MACE-MPA-0 (machine-learned potential) predicts that CsInOS (Pmm2) has a mean atomic volume of 28.2 Å3/atom.

EAM (force field) gives CoAg3 (P-6m2) (-1% biaxial strain in the (0001) plane) a mean atomic volume of 15.5 Å3/atom.

PBE+SOC predicts that TaW3 (Ama2) has a mean atomic volume of 16.7 Å3/atom.

vdW-DF gives Mg₂AsI (No. 160) a mean atomic volume of 34.0 Å3/atom.

PBEsol predicts that In₂CS (No. 156) ((0001)-plane biaxial strain: -1%) has a mean atomic volume of 20.3 Å3/atom.

PBE predicts that TaNbAsP (No. 44) ((001)-plane biaxial strain: +1.5%) has a mean atomic volume of 17.1 Å3/atom.

PET-OMat-S (machine-learned potential) gives Fe₂PtNi₅ (No. 123) (+1% strain applied along the [001] axis) a mean atomic volume of 11.8 Å3/atom.

optB86b-vdW gives CsRb (No. 123) ((001)-plane biaxial strain: -3.6%) a mean atomic volume of 95.0 Å3/atom.